Calculated properties

crystal & space group & method & computed band gap [eV] \\
\hline
CdAuNaS$_2$ & P3m1 & PBE0-1/3 & 1.12 \\